Simulation summary

- Sr2Ni4GeSb3 in No. 115: DFT-r2SCAN Sr-4d N(EF) per eV per Sr atom 0.36, Ni-3d N(EF) per eV per Ni atom 0.65, Ge-4s N(EF) per eV per Ge atom 0.10, Ge-4p N(EF) per eV per Ge atom 0.30, Sb-5s N(EF) per eV per Sb atom 0.036, Sb-5p N(EF) per eV per Sb atom 0.41
- PdAu5Zn4 in P4/mmm: DFT-r2SCAN Pd-4d N(EF) per eV per Pd atom 0.39, Au-5d N(EF) per eV per Au atom 0.064, Zn-3d N(EF) per eV per Zn atom 0.005
- Fe2NiPt in No. 47: DFT-r2SCAN Fe-3d N(EF) per eV per Fe atom 0.71, Ni-3d N(EF) per eV per Ni atom 0.39, Pt-5d N(EF) per eV per Pt atom 0.19
- SrCa2Cu2 in No. 36: r2SCAN+rVV10 Sr-4d N(EF) per eV per Sr atom 0.78, Ca-3d N(EF) per eV per Ca atom 0.48, Cu-3d N(EF) per eV per Cu atom 0.055
- MnRhGe in No. 189: DFT-r2SCAN Mn-3d N(EF) per eV per Mn atom 0.21, Rh-4d N(EF) per eV per Rh atom 0.32, Ge-4s N(EF) per eV per Ge atom 0.031, Ge-4p N(EF) per eV per Ge atom 0.18
- Sc5ZrCo6 in No. 65: DFT-r2SCAN Sc-3d N(EF) per eV per Sc atom 0.27, Zr-4d N(EF) per eV per Zr atom 0.43, Co-3d N(EF) per eV per Co atom 0.16
- La4SbSeS2 in No. 10: r2SCAN+rVV10 La-5d N(EF) per eV per La atom 0.63, La-4f N(EF) per eV per La atom 0.14, Sb-5s N(EF) per eV per Sb atom 0.001, Sb-5p N(EF) per eV per Sb atom 0.13, Se-4p N(EF) per eV per Se atom 0.055, S-3p N(EF) per eV per S atom 0.044
- Hg2MoF5 in No. 12: r2SCAN+U Hg-5d N(EF) per eV per Hg atom 0.008, Mo-4d N(EF) per eV per Mo atom 0.38, F-2p N(EF) per eV per F atom 0.022
- BaMg6Al3 in No. 14: DFT-r2SCAN Ba-5d N(EF) per eV per Ba atom 0.80, Al-3p N(EF) per eV per Al atom 0.49
- LaNiAl9 in P63/mmc: DFT-r2SCAN La-5d N(EF) per eV per La atom 0.97, La-4f N(EF) per eV per La atom 0.14, Ni-3d N(EF) per eV per Ni atom 0.31, Al-3p N(EF) per eV per Al atom 0.23
- Y2RuPt in No. 123: DFT-r2SCAN Y-4d N(EF) per eV per Y atom 0.21, Ru-4d N(EF) per eV per Ru atom 0.25, Pt-5d N(EF) per eV per Pt atom 0.091
- SrY12Co6 in No. 204: DFT-r2SCAN Y-4d N(EF) per eV per Y atom 0.54, Sr-4d N(EF) per eV per Sr atom 0.43, Co-3d N(EF) per eV per Co atom 0.44